Relaxed structures from a DFT study of an O vacancy near the interface of SiO2 on the polar faces of 4H-SiC (model 3)

They can include metastable forms and reference structures, such as a clean host or a free molecule. Learned potentials proposed many of the starting structures, and made any amorphous part.

A reaction's end (C91H9O61Si119, charge +1), relaxed in r2SCAN:
280
Lattice="11.0972 0 0 -0.4268 11.089 0 -0.2774 0.1456 26.3739" pbc="T T T"
C 8.042 0.809 0.647
C 4.134 4.501 0.625
C 3.316 7.484 0.557
C 8.545 8.913 0.574
C 0.069 0.082 0.657
C 5.04 1.54 0.712
C 10.156 3.03 0.715
C 7.135 3.766 0.701
C 1.181 5.224 0.733
C 0.375 8.158 0.725
C 5.521 9.664 0.66
C 2.001 2.217 0.802
C 9.32 5.952 0.787
C 6.329 6.715 0.751
C 2.438 10.423 0.803
Si 9.795 1.283 1.243
Si 6.744 2.029 1.331
Si 3.744 2.768 1.284
Si 8.864 4.235 1.333
Si 5.855 4.992 1.324
Si 2.887 5.747 1.268
Si 8.047 7.192 1.324
Si 5.035 7.951 1.29
Si 2.064 8.662 1.331
Si 10.247 9.443 1.256
Si 7.219 10.164 1.275
Si 4.206 10.9 1.285
Si 0.75 3.513 1.354
Si -0.075 6.451 1.355
Si 1.645 0.548 1.602
C 9.753 1.281 3.167
C 6.747 2.021 3.201
C 3.746 2.768 3.187
C 0.764 3.509 3.233
C 8.872 4.236 3.213
C 5.874 4.984 3.199
C 2.903 5.738 3.172
C -0.077 6.464 3.229
C 8.036 7.213 3.198
C 5.028 7.946 3.179
C 2.059 8.669 3.219
C 10.18 9.423 3.169
C 7.204 10.15 3.163
C 4.186 10.89 3.187
C 1.628 0.543 3.386
Si 6.33 0.288 3.821
Si 8.462 2.507 3.832
Si 5.457 3.258 3.835
Si 2.477 4.009 3.836
Si 7.594 5.475 3.833
Si 4.6 6.223 3.832
Si 9.743 7.703 3.841
Si 6.746 8.433 3.822
Si 3.758 9.171 3.847
Si 8.904 10.65 3.824
Si 3.361 1.048 3.884
Si 0.329 1.797 3.895
Si 10.582 4.742 3.86
Si 1.629 6.951 3.857
Si 0.772 9.882 3.895
C 6.325 0.287 5.715
C 8.458 2.511 5.724
C 5.463 3.256 5.722
C 2.48 4.005 5.731
C 10.589 4.745 5.746
C 7.596 5.479 5.723
C 4.604 6.22 5.722
C 1.628 6.955 5.747
C 9.737 7.702 5.736
C 6.74 8.43 5.715
C 3.753 9.173 5.738
C 8.889 10.646 5.724
C 3.345 1.044 5.762
C 0.338 1.789 5.77
C 0.769 9.898 5.777
Si 6.745 2.018 6.344
Si 5.884 4.987 6.35
Si 1.625 0.55 6.391
Si 9.732 1.281 6.371
Si 3.758 2.774 6.369
Si 0.774 3.517 6.382
Si 8.881 4.245 6.354
Si 2.904 5.726 6.373
Si -0.08 6.472 6.378
Si 8.026 7.205 6.354
Si 5.032 7.94 6.362
Si 2.053 8.672 6.395
Si 10.158 9.416 6.393
Si 7.179 10.147 6.354
Si 4.191 10.892 6.372
C 9.732 1.278 8.246
C 6.738 2.017 8.224
C 3.749 2.773 8.247
C 8.886 4.248 8.231
C 5.879 4.987 8.231
C 8.03 7.206 8.238
C 5.027 7.936 8.249
C 7.176 10.141 8.242
C 1.62 0.552 8.284
C 0.776 3.514 8.267
C 2.898 5.728 8.261
C -0.076 6.479 8.267
C 2.049 8.678 8.284
C 10.16 9.421 8.285
C 4.181 10.892 8.253
Si 7.17 3.753 8.834
Si -0.093 0.057 8.924
Si 8.025 0.781 8.858
Si 5.02 1.536 8.869
Si 2.055 2.282 8.915
Si 10.161 3.003 8.871
Si 4.167 4.491 8.887
Si 1.194 5.242 8.91
Si 9.314 5.981 8.877
Si 6.324 6.715 8.865
Si 3.322 7.443 8.917
Si 0.344 8.199 8.94
Si 8.459 8.917 8.914
Si 5.463 9.659 8.88
Si 2.474 10.403 8.91
C 8.015 0.77 10.731
C 7.173 3.756 10.696
C 6.33 6.717 10.743
C -0.102 0.066 10.835
C 5.007 1.536 10.752
C 2.056 2.29 10.823
C 10.16 2.994 10.75
C 4.158 4.492 10.78
C 1.188 5.245 10.81
C 9.329 5.986 10.762
C 3.311 7.437 10.828
C 8.467 8.908 10.829
C 5.457 9.652 10.766
C 2.468 10.409 10.805
C 0.347 8.214 10.862
Si 6.734 2.023 11.285
Si 8.892 4.249 11.311
Si 5.886 4.988 11.309
Si 1.618 0.561 11.438
Si 9.679 1.294 11.426
Si 0.751 3.519 11.412
Si 8.035 7.162 11.437
Si 5.036 7.921 11.394
Si 7.167 10.141 11.392
Si 4.184 10.893 11.391
Si 3.772 2.781 11.467
Si 2.884 5.707 11.476
Si -0.075 6.482 11.465
Si 2.061 8.701 11.492
Si 10.159 9.442 11.517
C 6.727 2.003 13.095
C 8.916 4.261 13.134
C 5.867 4.993 13.127
C 1.616 0.595 13.322
C 0.72 3.526 13.294
C 5.039 7.886 13.271
C 7.15 10.118 13.271
C 4.2 10.889 13.275
C 9.624 1.307 13.353
C 3.803 2.786 13.45
C 2.877 5.685 13.441
C -0.053 6.494 13.388
C 8.038 7.118 13.366
C 2.09 8.729 13.43
C 10.159 9.47 13.485
Si 6.33 0.342 13.778
Si 0.25 1.803 13.843
Si 3.37 1.028 13.919
Si 8.295 2.661 13.862
Si 5.659 3.306 13.893
Si 10.522 4.766 13.891
Si 7.547 5.273 13.885
Si 4.645 6.143 13.875
Si 6.75 8.36 13.852
Si 2.4 3.922 14.043
Si 1.66 7.004 14.041
Si 9.724 7.691 14.021
Si 3.863 9.168 13.966
Si 8.784 10.675 14.013
Si 0.812 9.999 14.067
C 7.175 3.735 15.114
O 6.438 0.57 15.398
O 3.43 0.841 15.544
O 0.101 1.878 15.457
O 10.213 4.831 15.527
O 4.865 5.924 15.491
H 9.71 7.657 15.505
O 6.712 8.259 15.479
O 4.228 9.149 15.602
O 2.063 3.648 15.68
O 1.78 7.203 15.683
O 1.011 10.248 15.715
O 8.453 10.72 15.652
H 7.18 3.728 16.199
Si 1.029 2.655 16.521
Si 5.551 8.75 16.498
Si 7.095 11.125 16.471
Si 2.397 0.17 16.591
Si 10.519 4.878 17.111
Si 4.711 6.044 17.087
Si 1.865 6.756 17.235
O 1.715 1.453 17.34
O 6.294 9.958 17.29
O 7.853 1.217 17.514
O 0.025 3.434 17.526
O 0.574 5.892 17.514
O 3.173 5.865 17.5
O 5.206 7.536 17.512
O 2.698 10.524 17.823
O 5.509 4.878 17.862
O 9.327 5.444 18.066
O 1.835 7.842 18.442
Si 7.547 1.656 19.017
O 7.017 3.184 19.114
Si 5.706 4.124 19.274
Si 2.528 10.553 19.429
Si 9.598 6.226 19.48
O 10.527 7.57 19.491
O 6.443 0.697 19.738
O 4.433 3.22 19.715
Si 0.915 8.198 19.735
O 1.118 9.817 19.846
O 8.935 1.52 19.857
O 8.153 6.714 20
O 3.784 9.667 19.962
O 2.99 0.969 20.052
O 5.979 5.255 20.414
O 5.866 7.949 20.426
O 10.253 5.105 20.477
Si 3.759 2.195 20.789
Si 6.739 6.638 20.751
Si 4.758 8.967 21.032
O 1.371 7.628 21.204
Si 6.185 0.625 21.348
Si 8.993 1.522 21.463
O 4.91 1.534 21.726
O 2.784 3.033 21.773
O 5.545 10.171 21.802
Si 10.271 4.39 21.917
O 9.869 0.273 22.042
O 7.493 1.286 22.046
O 9.585 2.935 21.963
O 3.858 8.082 22.029
O 2.813 5.673 22.087
Si 2.507 7.251 22.291
O 7.07 6.615 22.367
O 0.631 4.287 22.566
Si 2.246 4.269 22.657
O 9.401 5.363 22.902
Si 8.061 6.013 23.444
Si 9.612 11.047 23.606
O 2.085 7.569 23.869
O 0.438 0.369 24.014
H 9.647 7.503 24.009
O 9.34 9.521 24.112
O 2.654 4.209 24.236
O 8.772 7.291 24.379
O 8.968 0.742 24.492
O 7.352 2.583 24.64
O 7.386 5.205 24.612
O 6.703 8.845 24.647
O 4.114 9.022 24.621
O 6.29 0.16 24.68
O 5.178 3.902 24.668
O 4.156 6.332 24.747
Si 3.267 7.681 25.034
Si 3.894 4.763 25.134
Si 8.236 8.837 25.108
Si 7.556 1.084 25.18
Si 5.423 9.757 25.198
Si 6.68 3.894 25.252
Si 0.94 0.542 25.53
O 1.472 2.087 25.739
O 1.806 10.62 25.734
H 4.747 1.684 25.989
H 9.919 3.219 25.992
H 0.86 5.344 26.008
H 6.047 6.836 26.031
H 0.163 8.278 26.001
H 9.089 6.043 26.078

A reaction's end (C91H9O61Si119, charge +1), relaxed in r2SCAN:
280
Lattice="11.0972 0 0 -0.4268 11.089 0 -0.2774 0.1456 26.3739" pbc="T T T"
C 8.036 0.794 0.641
C 4.128 4.493 0.631
C 3.315 7.474 0.552
C 8.543 8.905 0.567
C 0.069 0.072 0.654
C 5.028 1.538 0.727
C 10.155 3.019 0.71
C 7.135 3.76 0.673
C 1.179 5.217 0.733
C 6.335 6.715 0.737
C 0.372 8.149 0.719
C 5.516 9.672 0.662
C 1.999 2.211 0.809
C 9.323 5.939 0.789
C 2.435 10.417 0.799
Si 9.809 1.275 1.246
Si 10.237 9.426 1.249
Si 6.734 2.035 1.326
Si 3.735 2.768 1.301
Si 8.864 4.232 1.32
Si 5.857 4.989 1.31
Si 2.882 5.738 1.271
Si 8.06 7.192 1.313
Si 5.033 7.936 1.285
Si 2.055 8.653 1.322
Si 7.24 10.134 1.27
Si 4.192 10.9 1.298
Si 0.748 3.509 1.355
Si -0.08 6.444 1.35
Si 1.641 0.54 1.602
C 9.751 1.273 3.162
C 6.747 2.016 3.193
C 3.744 2.763 3.196
C 0.763 3.503 3.233
C 8.87 4.227 3.205
C 5.876 4.979 3.189
C 2.902 5.732 3.173
C -0.077 6.458 3.228
C 8.036 7.206 3.195
C 5.028 7.942 3.172
C 2.058 8.663 3.213
C 10.181 9.417 3.167
C 7.202 10.145 3.156
C 4.185 10.885 3.19
C 1.628 0.536 3.386
Si 6.331 0.282 3.817
Si 8.462 2.503 3.829
Si 5.458 3.255 3.832
Si 2.474 4.005 3.84
Si 7.596 5.471 3.827
Si 4.601 6.216 3.827
Si 9.743 7.697 3.839
Si 6.749 8.425 3.817
Si 3.756 9.163 3.845
Si 8.905 10.64 3.822
Si 3.358 1.043 3.888
Si 0.329 1.791 3.894
Si 10.58 4.738 3.857
Si 1.627 6.946 3.856
Si 0.771 9.874 3.894
C 6.326 0.282 5.711
C 8.459 2.505 5.72
C 5.465 3.251 5.719
C 2.48 4 5.733
C 10.588 4.739 5.744
C 7.597 5.473 5.719
C 4.606 6.214 5.717
C 1.629 6.949 5.745
C 9.738 7.696 5.734
C 6.74 8.425 5.712
C 3.755 9.167 5.735
C 8.89 10.639 5.721
C 3.346 1.038 5.763
C 0.338 1.783 5.768
C 0.77 9.892 5.775
Si 6.747 2.013 6.342
Si 5.886 4.982 6.347
Si 1.625 0.543 6.391
Si 9.732 1.275 6.369
Si 3.76 2.769 6.369
Si 0.773 3.511 6.382
Si 8.882 4.239 6.351
Si 2.905 5.722 6.372
Si -0.079 6.466 6.376
Si 8.028 7.199 6.351
Si 5.033 7.934 6.36
Si 2.054 8.666 6.394
Si 10.159 9.41 6.391
Si 7.18 10.141 6.352
Si 4.193 10.886 6.371
C 9.734 1.272 8.244
C 6.74 2.011 8.221
C 3.752 2.768 8.245
C 8.888 4.243 8.229
C 5.881 4.982 8.229
C 8.032 7.2 8.236
C 5.03 7.931 8.247
C 7.178 10.135 8.24
C 1.622 0.546 8.283
C 0.778 3.509 8.266
C 2.901 5.722 8.259
C -0.074 6.473 8.266
C 2.052 8.673 8.283
C 10.162 9.415 8.283
C 4.184 10.886 8.251
Si 7.173 3.748 8.832
Si -0.091 0.051 8.923
Si 8.027 0.775 8.857
Si 5.023 1.531 8.868
Si 2.057 2.277 8.914
Si 10.163 2.997 8.87
Si 4.17 4.486 8.886
Si 1.197 5.237 8.909
Si 9.316 5.976 8.875
Si 6.327 6.709 8.864
Si 3.325 7.437 8.917
Si 0.346 8.193 8.938
Si 8.462 8.911 8.912
Si 5.466 9.653 8.879
Si 2.477 10.398 8.909
C 8.019 0.765 10.729
C 10.163 2.989 10.749
C 7.176 3.751 10.695
C 6.334 6.712 10.742
C -0.098 0.061 10.834
C 5.011 1.531 10.75
C 2.06 2.285 10.821
C 4.162 4.487 10.779
C 1.192 5.24 10.809
C 9.333 5.98 10.761
C 3.315 7.432 10.827
C 8.471 8.902 10.828
C 5.461 9.646 10.765
C 2.472 10.403 10.803
C 0.351 8.208 10.86
Si 6.738 2.018 11.283
Si 8.895 4.243 11.31
Si 5.89 4.983 11.31
Si 1.622 0.556 11.437
Si 9.683 1.289 11.425
Si 0.754 3.513 11.411
Si 8.039 7.157 11.437
Si 5.04 7.915 11.395
Si 7.171 10.136 11.39
Si 4.188 10.888 11.39
Si 3.776 2.775 11.466
Si 2.889 5.701 11.477
Si -0.071 6.476 11.464
Si 2.065 8.695 11.491
Si 10.163 9.436 11.515
C 6.733 1.999 13.093
C 8.921 4.256 13.133
C 5.872 4.988 13.128
C 1.621 0.589 13.32
C 0.725 3.521 13.293
C 5.044 7.88 13.273
C 7.155 10.113 13.268
C 4.206 10.884 13.273
C 9.629 1.302 13.351
C 3.808 2.781 13.448
C 2.883 5.679 13.442
C -0.048 6.488 13.387
C 8.042 7.113 13.365
C 2.095 8.724 13.427
C 10.166 9.464 13.483
Si 6.337 0.337 13.777
Si 0.256 1.797 13.842
Si 3.376 1.023 13.918
Si 8.3 2.655 13.861
Si 5.664 3.3 13.893
Si 10.527 4.76 13.893
Si 7.553 5.267 13.885
Si 4.651 6.136 13.883
Si 6.756 8.355 13.852
Si 2.405 3.916 14.042
Si 1.665 6.999 14.039
Si 9.73 7.686 14.021
Si 3.869 9.163 13.966
Si 8.79 10.669 14.01
Si 0.819 9.994 14.067
C 7.18 3.729 15.113
O 6.45 0.568 15.396
O 3.438 0.837 15.543
O 0.109 1.87 15.457
O 10.219 4.821 15.527
O 4.877 5.913 15.5
H 9.715 7.652 15.504
O 6.718 8.257 15.479
O 4.235 9.15 15.601
O 8.463 10.711 15.649
O 2.07 3.64 15.678
O 1.787 7.205 15.678
O 1.021 10.242 15.715
H 7.185 3.723 16.199
Si 1.036 2.648 16.521
Si 5.558 8.751 16.499
Si 7.109 11.122 16.467
Si 2.406 0.165 16.591
Si 10.527 4.87 17.113
Si 4.716 6.044 17.098
Si 1.868 6.758 17.23
O 1.723 1.447 17.34
O 6.303 9.96 17.289
O 7.88 1.217 17.505
O 0.035 3.426 17.526
O 0.584 5.886 17.503
O 3.176 5.867 17.498
O 5.209 7.539 17.512
O 2.71 10.526 17.825
O 5.501 4.886 17.898
O 9.339 5.429 18.07
O 1.835 7.85 18.43
Si 7.567 1.669 19.001
O 7.031 3.189 19.102
Si 5.728 4.132 19.307
Si 2.533 10.544 19.431
Si 9.59 6.225 19.483
O 10.532 7.562 19.478
O 6.443 0.701 19.697
Si 0.914 8.194 19.727
O 4.474 3.205 19.77
O 1.121 9.816 19.844
O 8.936 1.53 19.865
O 8.138 6.736 19.942
O 3.786 9.653 19.962
O 3.016 0.958 20.067
O 5.853 7.922 20.413
O 10.213 5.115 20.506
O 6.016 5.244 20.455
Si 3.778 2.177 20.822
Si 6.771 6.644 20.775
Si 4.754 8.932 21.023
O 1.383 7.618 21.185
Si 6.202 0.588 21.293
Si 8.995 1.537 21.473
O 4.927 1.476 21.763
O 2.813 3.002 21.821
O 5.546 10.149 21.788
O 9.888 0.293 22.032
O 7.488 1.239 22.035
O 9.52 2.965 21.992
Si 10.228 4.423 21.964
O 3.853 8.063 22.034
O 2.795 5.649 22.086
Si 2.497 7.229 22.284
O 7.144 6.682 22.358
O 0.617 4.232 22.541
Si 2.221 4.249 22.663
O 9.43 5.408 22.966
Si 8.11 6.13 23.517
Si 9.631 11.002 23.583
O 2.088 7.546 23.864
O 0.43 0.402 24.013
H 5.605 0.736 23.994
O 9.393 9.499 24.099
O 2.617 4.205 24.248
O 8.938 0.695 24.444
O 7.324 5.127 24.476
O 7.311 2.555 24.61
O 8.553 7.273 24.559
O 4.117 8.985 24.61
O 6.757 9.13 24.618
O 6.128 0.276 24.677
O 5.127 3.819 24.689
O 4.157 6.298 24.75
Si 3.254 7.637 25.029
Si 3.871 4.732 25.139
Si 8.287 8.773 25.064
Si 7.631 1.127 25.212
Si 6.657 3.896 25.213
Si 5.389 9.711 25.231
Si 0.937 0.542 25.528
O 1.478 2.083 25.746
O 1.815 10.627 25.726
H 4.705 1.715 26.008
H 9.931 3.217 25.987
H 0.852 5.342 26.009
H 6.073 6.829 26.015
H 0.133 8.254 25.994
H 9.089 6.073 26.076

A reaction's end (C91H9O61Si119, charge +1), relaxed in HSE06:
280
Lattice="11.0972 0 0 -0.4268 11.089 0 -0.2774 0.1456 26.3739" pbc="T T T"
C 8.617 9.031 0.428
C 4.111 4.482 0.622
C 3.298 7.469 0.559
H 9.01 8.001 0.594
C 0.091 0.119 0.672
C 8.043 0.773 0.66
C 5.032 1.523 0.725
C 10.148 3.015 0.726
C 7.127 3.743 0.694
C 1.158 5.219 0.738
C 6.277 6.679 0.748
C 0.355 8.158 0.726
C 5.518 9.64 0.671
C 1.998 2.218 0.794
C 9.292 5.921 0.824
C 2.429 10.417 0.8
Si 10.294 9.51 1.242
Si 9.788 1.273 1.255
Si 6.739 2.003 1.33
Si 3.735 2.753 1.287
Si 8.847 4.188 1.348
Si 5.819 4.934 1.322
Si 2.87 5.735 1.268
Si 5.001 7.941 1.292
Si 2.051 8.652 1.33
Si 7.211 10.134 1.283
Si 4.2 10.883 1.294
Si 0.741 3.505 1.361
Si -0.089 6.446 1.365
Si 7.921 6.954 1.45
Si 1.659 0.557 1.61
C 9.743 1.266 3.174
C 6.739 2.002 3.204
C 3.734 2.753 3.19
C 0.752 3.496 3.238
C 8.858 4.213 3.226
C 5.859 4.961 3.2
C 2.889 5.723 3.172
C -0.091 6.451 3.234
C 8.009 7.19 3.241
C 5.012 7.928 3.181
C 2.046 8.657 3.219
C 10.165 9.416 3.154
C 7.199 10.122 3.167
C 4.176 10.874 3.193
C 1.621 0.534 3.393
Si 6.32 0.27 3.821
Si 8.45 2.484 3.842
Si 5.444 3.234 3.838
Si 2.466 3.995 3.839
Si 4.584 6.205 3.834
Si 9.742 7.696 3.841
Si 6.715 8.424 3.839
Si 3.743 9.158 3.85
Si 8.894 10.637 3.828
Si 3.353 1.035 3.89
Si 0.32 1.785 3.9
Si 10.571 4.727 3.866
Si 7.571 5.428 3.865
Si 1.619 6.939 3.859
Si 0.763 9.873 3.893
C 6.316 0.273 5.713
C 8.448 2.497 5.728
C 5.453 3.242 5.722
C 2.47 3.993 5.73
C 10.578 4.734 5.747
C 7.583 5.462 5.736
C 4.593 6.207 5.72
C 1.617 6.944 5.744
C 9.725 7.693 5.729
C 6.725 8.418 5.72
C 3.742 9.16 5.737
C 8.879 10.633 5.723
C 3.337 1.032 5.764
C 0.328 1.779 5.771
C 0.757 9.887 5.773
Si 6.734 2.004 6.343
Si 1.615 0.539 6.389
Si 9.724 1.269 6.371
Si 3.747 2.762 6.369
Si 0.765 3.506 6.382
Si 8.874 4.229 6.358
Si 5.867 4.972 6.354
Si 2.892 5.714 6.372
Si -0.09 6.461 6.375
Si 8.016 7.195 6.355
Si 5.017 7.927 6.364
Si 2.042 8.662 6.393
Si 10.149 9.407 6.393
Si 7.169 10.136 6.356
Si 4.182 10.88 6.371
C 9.724 1.268 8.241
C 6.729 2.007 8.218
C 3.74 2.765 8.241
C 8.878 4.239 8.228
C 5.868 4.978 8.228
C 8.022 7.197 8.232
C 5.017 7.927 8.244
C 7.168 10.131 8.237
C 4.173 10.883 8.247
C 1.611 0.543 8.278
C 0.767 3.506 8.262
C 2.888 5.72 8.254
C -0.085 6.472 8.26
C 2.04 8.67 8.278
C 10.151 9.412 8.279
Si 7.162 3.744 8.827
Si 10.996 0.049 8.92
Si 8.017 0.772 8.852
Si 5.01 1.528 8.862
Si 2.046 2.274 8.91
Si 10.153 2.993 8.866
Si 4.156 4.483 8.883
Si 1.185 5.235 8.904
Si 9.306 5.973 8.871
Si 6.315 6.707 8.858
Si 3.312 7.434 8.913
Si 0.335 8.191 8.935
Si 8.452 8.909 8.91
Si 5.455 9.65 8.874
Si 2.465 10.396 8.904
C 8.009 0.764 10.718
C 4.999 1.531 10.739
C 10.153 2.988 10.739
C 7.166 3.751 10.684
C 6.324 6.713 10.73
C -0.109 0.061 10.825
C 2.049 2.286 10.812
C 4.148 4.487 10.769
C 1.181 5.242 10.799
C 9.324 5.982 10.75
C 3.304 7.432 10.818
C 8.461 8.902 10.819
C 5.45 9.646 10.755
C 2.461 10.404 10.794
C 0.341 8.209 10.851
Si 6.727 2.017 11.267
Si 8.886 4.244 11.297
Si 5.878 4.983 11.293
Si 1.611 0.558 11.426
Si 9.671 1.29 11.416
Si 0.743 3.516 11.4
Si 8.028 7.156 11.427
Si 5.029 7.915 11.381
Si 7.16 10.136 11.379
Si 4.178 10.889 11.379
Si 3.766 2.776 11.459
Si 2.878 5.702 11.469
Si -0.082 6.478 11.455
Si 2.055 8.697 11.481
Si 10.153 9.437 11.507
C 6.721 2.001 13.072
C 8.914 4.26 13.116
C 5.86 4.992 13.105
C 1.61 0.596 13.305
C 9.615 1.308 13.336
C 0.713 3.527 13.277
C 8.031 7.11 13.348
C 5.034 7.882 13.253
C 7.145 10.115 13.252
C 4.197 10.889 13.258
C 3.801 2.786 13.432
C 2.871 5.683 13.427
C -0.057 6.494 13.372
C 2.087 8.73 13.412
C 10.156 9.469 13.466
Si 6.33 0.341 13.762
Si 0.243 1.805 13.825
Si 8.286 2.661 13.838
Si 6.746 8.356 13.831
Si 3.365 1.028 13.902
Si 5.655 3.305 13.868
Si 10.516 4.768 13.884
Si 7.54 5.267 13.862
Si 4.641 6.14 13.864
Si 3.863 9.168 13.946
Si 2.394 3.919 14.025
Si 1.656 7.006 14.026
Si 9.718 7.69 14.001
Si 8.779 10.674 13.994
Si 0.81 10.001 14.052
C 7.167 3.733 15.081
O 6.457 0.583 15.374
O 0.091 1.885 15.435
O 3.424 0.842 15.523
O 10.203 4.842 15.515
O 4.874 5.926 15.475
H 9.698 7.661 15.483
O 6.714 8.261 15.454
O 4.239 9.158 15.572
O 8.456 10.718 15.628
O 2.056 3.642 15.652
O 1.775 7.218 15.66
O 1.012 10.254 15.694
H 7.168 3.727 16.166
Si 1.019 2.66 16.499
Si 5.558 8.76 16.471
Si 7.107 11.132 16.452
Si 2.394 0.176 16.575
Si 10.519 4.893 17.102
Si 4.714 6.063 17.072
Si 1.864 6.776 17.215
O 1.705 1.458 17.31
O 6.301 9.966 17.257
O 7.878 1.215 17.496
O 0.023 3.444 17.499
O 0.586 5.897 17.48
O 3.175 5.891 17.468
O 5.206 7.555 17.483
O 2.699 10.541 17.805
O 5.508 4.915 17.865
O 9.347 5.467 18.067
O 1.83 7.86 18.417
Si 7.564 1.684 18.99
O 7.011 3.199 19.052
Si 5.725 4.155 19.272
Si 2.549 10.566 19.415
Si 9.599 6.271 19.477
O 10.533 7.611 19.457
O 6.475 0.715 19.713
O 4.451 3.251 19.706
Si 0.92 8.221 19.719
O 8.945 1.601 19.839
O 1.141 9.836 19.833
O 3.804 9.675 19.939
O 3.02 0.986 20.025
O 8.149 6.767 19.957
O 6.033 5.26 20.421
O 10.252 5.18 20.495
O 5.861 7.931 20.464
Si 3.782 2.214 20.767
Si 6.782 6.648 20.788
Si 4.765 8.976 21.028
O 1.382 7.639 21.175
Si 6.207 0.64 21.319
Si 8.993 1.625 21.445
O 4.933 1.548 21.695
O 2.815 3.048 21.758
O 5.555 10.191 21.774
Si 10.265 4.479 21.944
O 9.92 0.423 22.019
O 7.506 1.305 22.022
O 9.511 3.054 21.955
O 3.836 8.128 22.033
O 2.814 5.693 22.079
Si 2.5 7.27 22.277
O 7.165 6.628 22.374
O 0.647 4.261 22.522
Si 2.251 4.28 22.628
O 9.496 5.46 22.968
Si 8.156 6.121 23.529
Si 9.591 11.045 23.544
O 9.281 9.494 23.849
O 2.093 7.561 23.863
O 0.401 0.347 24.041
O 2.662 4.212 24.212
O 8.938 0.648 24.512
O 7.428 5.11 24.528
O 8.606 7.273 24.575
O 6.67 8.953 24.602
O 6.204 0.21 24.731
O 7.367 2.541 24.663
O 5.178 3.878 24.689
O 4.083 9.03 24.654
O 4.16 6.325 24.772
Si 8.244 8.804 24.89
Si 3.259 7.67 25.024
Si 3.895 4.75 25.118
Si 7.541 1.045 25.186
Si 6.702 3.876 25.214
Si 5.397 9.779 25.194
Si 0.93 0.553 25.53
O 1.468 2.093 25.753
O 1.795 10.637 25.758
H 4.743 1.667 26.003
H 9.899 3.208 26.004
H 0.834 5.342 26.015
H 6.071 6.799 26.032
H 0.13 8.259 26.003
H 8.986 6.07 26.111
